{"formula": "Si: the Si(001) surface with 2 F and 2 O added, structure 052af5", "xc": "r2SCAN meta-GGA", "relative energy (starting structure = 0) [eV]": -2.14}